Simulation summary

According to MACE-MPA-0 (machine-learned potential), Li1 Pt8 (space group #139) has an incompressibility of 219 GPa. At the BEEF-vdW level, Ag1 As2 In3 S2 (space group #115) shows an incompressibility of 45 GPa. According to MACE-MPA-0 (machine-learned potential), Al5 As6 Bi1 In2 (space group #160) has an incompressibility of 62 GPa. At the SevenNet-0 (machine-learned potential) level, Ca1 F1 O1 (space group #12) shows an incompressibility of 68 GPa. According to MACE-MPA-0 (machine-learned potential), Cd4 Hg1 O5 (space group #87) has an incompressibility of 119 GPa. According to PET-OMat-S (machine-learned potential), Ti2 V6 Zr1 (space group #12) has an incompressibility of 124 GPa. At the r²SCAN+D3(BJ) level, RuSe2 (space group P63/mmc) shows an incompressibility of 53 GPa. At the GGA-PBEsol level, Cs1 La1 O6 Ta2 (space group #225) shows an incompressibility of 204 GPa.